Computed values

[DFT (PBEsol)] an α-In2Se3-type monolayer of Al2Se3 in its polar form, the polar form is taken with its fourfold metal below and sixfold above, in an applied vertical field D/ε0, positive upward, atoms held fixed, steps are vacuum above minus below, without the applied field's own drop (remark: not checked against measurements): electrostatic potential jump at a displacement field of -2 V/nm = -3384.1 mV, electrostatic potential jump at a displacement field of -1 V/nm = -2585.6 mV, electrostatic potential jump at a displacement field of -0.4 V/nm = -2106.4 mV, electrostatic potential jump at a displacement field of 0 V/nm = -1786.6 mV, electrostatic potential jump at a displacement field of 0.4 V/nm = -1466.9 mV, electrostatic potential jump at a displacement field of 1 V/nm = -987.1 mV